compound	symmetry	system	functional	remark	result
cubic Sc₂O₃	-	In on the Sc site (In(Sc)), 8a site, CN = 6 (O), d_avg = 2.12 Å	r²SCAN	-	minimum In–O interatomic distance in charge state 0 2.16 angstrom; off-centre displacement of the In atom at charge 0 0.00 angstrom; minimum In–O interatomic distance in charge state -2 2.46 angstrom; off-centre displacement of the In atom at charge -2 0.54 angstrom
monoclinic Ga₂O₃	-	In on the Ga site (In(Ga)), Wyckoff position 4i, 6-fold coordinated by O, average bond length 2.00 Å	HSE06	this charge state isn't settled	minimum In–O interatomic distance in charge state +1 2.07 angstrom; off-centre displacement of the In atom at charge +1 0.07 angstrom; minimum In–O interatomic distance in charge state 0 2.07 angstrom; off-centre displacement of the In atom at charge 0 0.04 angstrom
tetragonal HfO₂	-	In on the Hf site (In(Hf))	HSE06	this charge state isn't settled	minimum In–O interatomic distance in charge state +1 2.09 angstrom; off-centre displacement of the In atom at charge +1 0.04 angstrom; minimum In–O interatomic distance in charge state -1 2.10 angstrom; off-centre displacement of the In atom at charge -1 0.01 angstrom; minimum In–O interatomic distance in charge state -3 2.48 angstrom; off-centre displacement of the In atom at charge -3 0.00 angstrom
Al₅Y₃O₁₂ garnet	-	In on the Y site (In(Y))	r²SCAN	this charge state isn't settled	minimum In–O interatomic distance in charge state -2 2.55 angstrom; off-centre displacement of the In atom at charge -2 0.00 angstrom
MgO	-	In on the Mg site (In(Mg))	r²SCAN	-	minimum In–O interatomic distance in charge state +1 2.15 angstrom; off-centre displacement of the In atom at charge +1 0.00 angstrom
hafnon (HfSiO₄)	-	In on the Si site (In(Si))	HSE06	this charge state isn't settled	minimum In–O interatomic distance in charge state -3 2.08 angstrom; off-centre displacement of the In atom at charge -3 0.67 angstrom
anatase TiO₂	I4₁/amd, #141	In on the Ti site (In(Ti))	r²SCAN	this charge state isn't settled	minimum In–O interatomic distance in charge state +3 2.02 angstrom; off-centre displacement of the In atom at charge +3 0.15 angstrom; minimum In–O interatomic distance in charge state +2 2.03 angstrom; off-centre displacement of the In atom at charge +2 0.03 angstrom; minimum In–O interatomic distance in charge state 0 2.06 angstrom; off-centre displacement of the In atom at charge 0 0.02 angstrom
m-ZrO₂	-	In on the Zr site (In(Zr))	HSE06	this charge state isn't settled	minimum In–O interatomic distance in charge state -1 2.11 angstrom; off-centre displacement of the In atom at charge -1 0.05 angstrom